First-principles data

Formula  Case  Theory  Remark  Result
amorphous In-Zn-O with In:Zn = 1:3  Zn atom (bonded to 3 O; 1.15 Å from the defect) at an O vacancy (charge 0; the missing O was bonded to 4 Zn; nearest metals Zn at 1.2 Å, Zn at 1.5 Å, Zn at 2.6 Å, Zn at 3.0 Å and Zn at 3.0 Å)  LAK on r2SCAN geometries  such values missed their lab check; a learned potential made the glass; it may ionize in a larger cell; includes a lasting rearrangement of the glass  C_Q(⁶⁷Zn) -15.2 MHz
amorphous Ga-Zn-O with Ga:Zn = 1:2  Zn atom (bonded to 4 O at 1.91 to 2.20 Å), undefected host, quenched structure no. 3  DFT (r2SCAN)  such values missed their lab check; a learned potential made the glass  C_Q(⁶⁷Zn) 21.2 MHz; EFG tensor asymmetry 0.75